With hybrid DFT (HSE06), we obtain for D022-TiGa₃ [I4/mmm, no. 139] (remark: not checked against measurements) a resistivity–mean free path product for transport along a, constant-λ approximation of 14.1 ×10⁻¹⁶ Ω m², a ρ₀λ product along c (constant mean free path approximation) of 15.2 ×10⁻¹⁶ Ω m² and a direction-averaged ρ₀λ product (constant mean free path approximation) of 14.4 ×10⁻¹⁶ Ω m².

With DFT (r2SCAN), we obtain for the N interstitial at the coincidence-lattice interface between Al₃Sc(111) and Ti-terminated TiN(111) (one solute atom per 0.87 nm², with TiN strained -3.4% and -3.4% to fit a 1:4 surface-cell match at 0° rotation) (remark: this method missed its lab check; an idealized interface, with no sites tried inside the TiN; the conductor would break within itself first) a change in Griffith work of interfacial separation per solute atom (Rice-Wang, negative if embrittling), solute on the TiN fracture surface of -0.84 eV and a change in work of separation per unit area, solute on the TiN fracture surface of -0.16 J/m².

Calculations on CH₃CCHC(CH₂)O(ads) on CoAl(110) with Al/Co termination with rev-vdW-DF2 yield a shortest adsorbate-to-substrate C–Co bond distance of 1.98 Å, a shortest adsorbate-to-substrate C–Al bond distance of 2.28 Å, a shortest adsorbate-to-substrate O–Al bond distance of 1.85 Å, a shortest adsorbate-to-substrate O–Co bond distance of 2.10 Å, a longest carbon-carbon bond length in the adsorbate of 1.52 Å and a length of the C–O bond in the adsorbed state of 1.42 Å.

With r2SCAN with HSE06 band edges, we obtain for Mg on the Ga site in monoclinic Ga₂O₃ (Wyckoff 4i, first shell of 6 O, mean neighbour distance 2.00 Å, at the chemical-potential limit most favourable to the defect (Mg: -5.22 eV, Ga: -3.57 eV, zero = pure element)) (remark: not checked against measurements) a defect formation energy of the +1 charge state for EF at the valence band edge of 2.26 eV, a defect formation energy of the -1 charge state for EF at the valence band edge of 3.20 eV and a formation energy with the Fermi level at midgap of 1.10 eV.

With r2SCAN+rVV10, we obtain for wurtzite GaN containing 33.3 at.% indium relative to total cations (film orientation (0001), -2% biaxial strain, Ga₃₂In₁₆N₄₈ simulation cell, one quasi-random structure) (remark: not checked against measurements) an open-circuit LA velocity along c, vL^D of 7.47 km/s.

Calculations on the reaction HfCl4 → HfCl3* + Cl* at a full inhibitor layer of 1-hexyne (bound by BuCCH → C6H9* + ½ H2; 6.3 per nm²), less one molecule per cell, on bare Ru(0001) (1.57 nm² cell, gas at 10 Pa) with transition-state theory on optB88-vdW//r2SCAN+rVV10 (remark: not checked against measurements; from a constrained structure, not a true saddle; the product can fall back, so it assumes a further step that takes 1 s; the top may be a constrained point on the way into the layer; with estimated vibrations) yield a log10 of the net rate per site in s⁻¹ at 150 °C, for this reaction in the absence of competing ones of -24.8, a log10 of the net rate per site in s⁻¹ at 250 °C, for this reaction in the absence of competing ones of -22.6 and a log10 of the net rate per site in s⁻¹ at 350 °C, for this reaction in the absence of competing ones of -21.1.

With HSE06 + transition-state theory with a kT/h prefactor, we obtain for a regular O atom near the interface of amorphous HfO2 on amorphous In3GaZn2O8 (3.4 Å into the amorphous HfO2 from interface 1, total charge +1, reaction: among the atoms of O-H, a step that breaks O-H and forms Zn-O and O-H) (remark: one path at one site in one model; a more direct path may be much lower; not checked against measurements) a decadic logarithm of the forward rate constant in 1/s, corrected for zero-point energy, at 125 °C of -3.3, a decadic logarithm of the forward rate constant in 1/s, corrected for zero-point energy, at 400 °C of 3.6, a log10 of the ZPE-corrected reverse rate constant in s⁻¹ at 125 °C of -3.3 and a log10 of the ZPE-corrected reverse rate constant in s⁻¹ at 400 °C of 3.5.

Calculations on polar orthorhombic (Pca21) HfO2 with Ca on 6.25% of the cation sites and compensating vacancies on 3.12% of the O sites (stress-free, one quasi-random Hf30Ca2O62 cell, single domain, axis 1 the long one and 3 along the polarization as counted from fluorite) with DFT (r2SCAN) (remark: not checked against measurements) yield a stiffness matrix element C11 of 353 GPa, a stiffness matrix element C22 of 378 GPa, a stiffness matrix element C33 of 384 GPa, a stiffness matrix element C23 of 127 GPa, a stiffness matrix element C13 of 109 GPa and a stiffness matrix element C12 of 138 GPa.

Calculations on Ge migration by the vacancy mechanism in TiAl3 [I4/mmm] (on Al's site, paired with a vacancy of Al) with PBEsol on r2SCAN geometries (remark: not checked against measurements) yield an Eb(solute–vacancy), with Eb > 0 for attraction of 0.13 eV.

With optB88-vdW//rev-vdW-DF2, we obtain for the reaction TiCp(NH)* → Ti(NH)* + (Cp)* on N/Ti-terminated TiN(100) (remark: the same calculation in rev-vdW-DF2 missed its lab check) an intrinsic activation energy of the surface step, from the adsorbed reactant of 1.99 eV.

Calculations on Li₂PdAl [F4̄3m, no. 216] (r2SCAN-relaxed structure) with HSE06 + Boltzmann transport with a constant mean free path (remark: not checked against measurements) yield a three-axis-averaged transverse orbital Δρ/ρ(0) at Bℓ = 100 T nm (ℓ the mean free path) of 0.46 %, a three-axis-averaged transverse orbital Δρ/ρ(0) at Bℓ = 1000 T nm (ℓ the mean free path) of 18 %, an orbital Δρ∥/ρ0 averaged over three axes at Bℓ = 100 T·nm of 0.17 % and an orbital Δρ∥/ρ0 averaged over three axes at Bℓ = 1000 T·nm of 5.9 %.

With PBE0-D3(BJ)//ωB97X-D3(BJ), we obtain for the gas-phase dissociative electron attachment e⁻ + C2F5CH2OH → CF3CF2CH2O⁻ + H (parent molecule: 2,2,3,3,3-pentafluoro-1-propanol) (remark: not checked against measurements) an Eth (thermochemical, 0 K) of 1.83 eV.

Calculations on the reactant complex of the gas-phase abstraction MoF6 + H → MoF5 + HF (doublet) with ωB97M-V//ωB97X-D3(BJ) (remark: not checked against measurements) yield a relative enthalpy ΔH at 298 K (isolated reactants taken as zero) of 0.9 kJ mol⁻¹.

Calculations on GaN (P63mc) at a doping level of 2.7×10²¹ cm⁻³ (6.25% substitution of Ga by Zn) (neutral dopants on a regular lattice, r2SCAN cell of the dopant-free crystal, SOC off) with DFT (r2SCAN) (remark: the same calculation in HSE06 missed its lab check) yield a calculated change in Eg on adding as many holes to the undoped host in jellium of 0.066 eV, an increase in the optical gap ΔEg,opt (undoped host, equal hole density in jellium) of 0.554 eV, a hole optical effective mass (undoped host, same hole concentration, jellium background) of 1.45 m₀ and an unscreened plasma energy Ep of the host crystal with the same hole density compensated by jellium instead of dopant ions of 1.61 eV.

With harmonic transition-state theory on r2SCAN+rVV10//rev-vdW-DF2, we obtain for the reaction CoCl2* + SiI3* → CoCl* + SiClI3* on Si-terminated CoSi2(111) (remark: the same calculation in rev-vdW-DF2 missed its lab check on barriers; further bonds break past the saddle) a 200 °C forward rate constant per site at unit coverages, log10(k/s⁻¹) of 0.3, a 300 °C forward rate constant per site at unit coverages, log10(k/s⁻¹) of 2.5, a 400 °C forward rate constant per site at unit coverages, log10(k/s⁻¹) of 4.2 and a log10 of the backward rate constant in site⁻¹ s⁻¹ at 300 °C and unit coverages of 13.1.

With LC-ωPBE-D3(BJ)/SMD//B3LYP-D4 with no outer waters and a literature proton hydration energy, we obtain for the aqueous equilibrium [Si(C2H3O2)(OH)4]⁻ ⇌ [SiO2(C2H3O2)(OH)]²⁻ + H2O + H⁺ (ligand, in any protonation state: acetate) (remark: the same calculation in ωB97M-V/SMD missed its lab check; the method's mean absolute error on like measurements is 4.1 log units) a dissociation constant (pKa, 25 °C) of 25.5.

Calculations on wurtzite GaN with Sc on 33.3% of the cation sites ((0001) film at 0% biaxial strain, one quasi-random Ga32Sc16N48 cell) with DFT (r2SCAN) (remark: not checked against measurements) yield an open-circuit LA velocity along c, vL^D of 7.13 km/s.

With r2SCAN+rVV10, we obtain for single tungsten adatom on suspended monolayer HfS₂ (1T polytype) without defects (at the site where it adsorbs) a net Bader charge of W of 0.73 e, a Hirshfeld spin moment of W of 0.00 μB, a total spin magnetic moment of 0 μB, a shortest W–S interatomic distance of 2.30 Å and a shortest W–Hf interatomic distance of 2.90 Å.

With harmonic transition-state theory on r2SCAN+rVV10//rev-vdW-DF2, we obtain for the surface reaction Al(CH₃)₂(ads) + RhF₆(ads) → Al(CH₃)₂F(ads) + RhF₅(ads) on Rh(111) (remark: the same calculation in rev-vdW-DF2 missed its lab check on barriers; the energy of spin polarization is rev-vdW-DF2's; the saddle is only one stage's, and another may be higher; a lower minimum lies just before the saddle; DFT didn't follow the whole path; the slab's lower magnetic state isn't used) a 200 °C forward rate constant per site at unit coverages, log10(k/s⁻¹) of 13.0, a 300 °C forward rate constant per site at unit coverages, log10(k/s⁻¹) of 13.1 and a 400 °C forward rate constant per site at unit coverages, log10(k/s⁻¹) of 13.1.

With HSE06-D3(BJ)//r2SCAN+rVV10, we obtain for the reaction [C2H5O]* + MoCl5 → Cl* + [C2H5O]MoCl4 at a full inhibitor layer of ethanol (bound by EtOH + OH* → C2H5O* + H2O; 4.1 per nm²), less one molecule per cell, on non-crystalline TiO₂ with 4.1 surface OH groups per square nanometer (A = 1.46 nm² per cell) (remark: not checked against measurements; one patch of a glass that a learned potential made) an overall energy change of reaction from isolated reactants to isolated products of -0.48 eV.

Calculations on the gas-phase reaction Ru(C2H5)Cp(CO) + C6H5OH → RuH(OC6H5)(C2H5)Cp(CO) (second reactant: a molecular model of a phenolic hydroxyl; surface modeled: an oxidised carbon mask, or a resist) with r2SCAN-D4//ωB97X-D3(BJ) (remark: not checked against measurements; a species has a lower, rearranged form) yield a ΔH_rxn at 298 K of 10.4 kJ mol⁻¹.

Calculations on MgO in the rock-salt structure with Be occupying 1 of the 16 Mg sites in the cell ((111) film coherently strained to TiN, space group Cm) with DFT (PBEsol) (remark: not checked against measurements) yield a calculated energy band gap of 4.5 eV.

With r2SCAN ΔSCF, we obtain for Li on Zn's site next to interstitial H in InGaZnO4 [P2/m] (Ga and Zn ordered in rows, charge 0, atom: Li with 1 H at 1.82 Å and 5 O at 1.89 to 2.19 Å, part of the defect) (remark: such values missed their lab check, which had only other elements) a Li 1s BE shift referenced to the lithium-on-zinc defect with charge -1 of 0.77 eV, an initial-state contribution to the Li 1s core-level shift relative to substitutional Li on the Zn site in charge state -1 of 0.83 eV and a final-state contribution to the Li 1s core-level shift relative to Li on the Zn site in charge state -1 of -0.06 eV.

With ωB97M-V/SMD//B3LYP-D4, we obtain for Ti–N bond cleavage in Ti(OH)₃-NHTi(OH)₃ (a cluster model of an oxidized titanium nitride surface) by H₃PO₄ in aqueous solution (pathway with the entering group first bound to the metal, at 1 M etchant with 3 more explicit waters) (remark: this method missed its lab check; the change with temperature is unreliable; the metal has fewer neighbors than in many solids, so may react far more easily than its film; the metal may hold too few waters; ωB97M-V's barriers on metals are below measured ones; forms with a further bridge, which can be much lower, were left out) a ΔG‡ at 80 °C (maximum rise in G from the reactants or any prior minimum) of 41.5 kJ mol⁻¹, a per-bond log10 TST rate (rate in s⁻¹) for 1 M etchant at T = 80 °C of 6.7, a ΔG‡ at 160 °C (maximum rise in G from the reactants or any prior minimum) of 42.2 kJ mol⁻¹ and a per-bond log10 TST rate (rate in s⁻¹) for 1 M etchant at T = 160 °C of 7.9.